Computed values

formula & functional & remark & specific heat capacity in the harmonic approximation at 100 K [kJ/(kg K)] & specific heat capacity in the harmonic approximation at 150 K [kJ/(kg K)] & specific heat capacity in the harmonic approximation at 200 K [kJ/(kg K)] & specific heat capacity in the harmonic approximation at 250 K [kJ/(kg K)] & specific heat capacity in the harmonic approximation at 300 K [kJ/(kg K)] & specific heat capacity in the harmonic approximation at 400 K [kJ/(kg K)] \\
\hline
a-Zr0.42Te0.58O2 & r2SCAN+rVV10 & a learned potential made the glass & 0.182 & 0.262 & 0.323 & 0.367 & 0.400 & 0.442 \\